First-principles data

The (11-20) surface of In2O3 (space group R-3) (8.3 Å film) was studied in r2SCAN+D3(BJ)-ATM, where its VBM depth below vacuum equals 6.86 eV. Experiment gives In2O3 (Ia-3) an ionisation energy of 8.15 eV.

Within HISS, the PdAu2Sn2 (0 0 1) surface (space group C2/c) (6.6 Å thin film) (remark: doubtful: it includes the strain energy of another functional's geometry) is found to have a specific surface energy of 0.71 J/m^2.

La2Ni3Si2 (space group C2/m) was studied in SCAN+rVV10, where its D(E) averaged from about 0.2 eV below to about 0.2 eV above EF equals 0.682 states/eV per atom.

Within PET-OMAD-S (machine-learned potential), the (010) surface of NbPtSi (space group Pnma) (5.7 Å film) is found to have a specific surface energy of 2.40 J/m^2.

Ti3Zn (space group Pm-3m) was studied in DFT (PBEsol), where its D(E) averaged from about 0.4 eV below to about 0.4 eV above EF equals 1.173 states/eV per atom.

Within DFT (r2SCAN), neutral antisite gold on the manganese sublattice in MnAu5Al (space group P4/mmm) (supercell of 28 atoms) is found to have a D(E) averaged from about 0.4 eV below to about 0.4 eV above EF of 0.293 states/eV per atom, a spin polarization near EF of -2.27 %, a net spin magnetisation per cell of 4.601 μ_B and a largest local spin magnetic moment μ_spin of 4.522 μ_B.

Within MACE-MPA-0 (machine-learned potential), palladium replacing nickel in NiAu3 (space group C2/m) (site fraction 1/8) is found to have a substitutional energy of -0.63 eV.

WB2 (space group R-3m) was studied in DFT (PBEsol), where its D(E) averaged from about 0.4 eV below to about 0.4 eV above EF equals 0.158 states/eV per atom.

A neutral nitrogen-site vacancy in Ti6N (space group P-31m) (N-rich environment, 28 atoms per supercell) was studied in DFT (r2SCAN), where its ΔEf equals 4.36 eV.

the Ca2Fe2Ge2N (0 1 0) surface (space group C2/m) (9.8 Å thin film) was studied in BEEF-vdW, where its D(E) averaged from about 0.2 eV below to about 0.2 eV above EF equals 0.710 states/eV per atom.

Boron replacing carbon in Sc2C3N6 (space group R-3c) (site fraction 1/12) was studied in DFT (PBEsol), where its net spin magnetisation per cell equals 1 μ_B and its largest local spin magnetic moment μ_spin equals 0.168 μ_B.

Within DFT (PBEsol), SrPb2Sn3Se9 (space group C2) is found to have a volume per atom of 30.7 Å³ per atom.